Q: What does r²SCAN+rVV10 give for the etch step (*O)3Si(OCH3) + HF(g) + H2O(g) → (*O)3SiF + CH3OH(g) + H2O(g) (HF replacing OCH3, with H2O as the proton's relay) on (101) face of α-cristobalite SiO2 carrying 4.9 OCH3 per nm² (1.63 nm² cell)?
A: The bond length d_Si–F in the product for the bond formed in the reaction is 1.58 Å.